Computed values

WMoTeSe3, atomically thin sheet / PET-OMAD-S (machine-learned potential) / heat of formation -0.5 eV atom⁻¹
CsKPdF6 [#216] / DFT (LDA) (remark: doubtful: it includes the strain energy of another functional's geometry) / heat of formation -2.3 eV atom⁻¹
Sn3GeS4Se4, atomically thin sheet / DFT-PBEsol / heat of formation -0.3 eV atom⁻¹
Sr3Zr2Nb2O12 [R-3m] / DFT-PBE (remark: doubtful: it includes the strain energy of another functional's geometry) / heat of formation -3.0 eV atom⁻¹
SiGe5N8 [I-4] / MACE-MPA-0 (machine-learned potential) / heat of formation -0.2 eV atom⁻¹
SnGeBi4Te8 [#12] / PET-MAD-S 1.6 (machine-learned potential) (remark: doubtful: it includes the strain energy of another functional's geometry) / heat of formation -0.2 eV atom⁻¹
PdTa2S3Se3 [Cm] / PBE+D3(BJ) / heat of formation -0.8 eV atom⁻¹
ZnCd3Se2S2 [#6] / revPBE+D3 (remark: doubtful: it includes the strain energy of another functional's geometry) / heat of formation -0.7 eV atom⁻¹
MgCdTiSnO6 [R3] / DFT-r2SCAN (remark: doubtful: it includes the strain energy of another functional's geometry) / heat of formation -2.4 eV atom⁻¹
HfZrCN [#11] / DFT-PBEsol / heat of formation -1.5 eV atom⁻¹
Cu6SbAsSe8 [#38] / PW91 (remark: doubtful: it includes the strain energy of another functional's geometry) / heat of formation -0.2 eV atom⁻¹
NiAgCu2 [#11] / r2SCAN+rVV10 (remark: doubtful: it includes the strain energy of another functional's geometry) / heat of formation 0.2 eV atom⁻¹
B2 MnRh / r2SCAN+rVV10 (remark: doubtful: it includes the strain energy of another functional's geometry) / heat of formation -0.4 eV atom⁻¹
CeIr2P2 [#129] / PET-OMat-S (machine-learned potential) / heat of formation -1.1 eV atom⁻¹
InGa2P3 [#156] / PET-OMat-S (machine-learned potential) / heat of formation -0.3 eV atom⁻¹
Föppl-structure LiO / DFT-PBE / heat of formation -1.4 eV atom⁻¹; vs observed: formation enthalpy -1.6435 eV/atom (298 K)